Simulation summary

Within DFT-PBEsol, NbIr2Al (Fm-3m) is found to have a formation energy of -0.5 eV/atom. Pd₃Au (I4/mmm) (under 8 GPa pressure) was studied in EAM (force field), where its cell volume per atom equals 15 A^3/atom.